Q: What does r2SCAN meta-GGA give for Cd2MgSSeTe (#8) (+1% biaxial strain in the (001) plane)?
A: The lowest optical phonon at the zone centre (negative if imaginary) is 48.07 cm⁻¹.

Q: What does DFT (PBEsol) give for BaNi<sub>2</sub>Ga<sub>2</sub> (C2/m)?
A: The lowest optical phonon at the zone centre (negative if imaginary) is 32.05 cm⁻¹.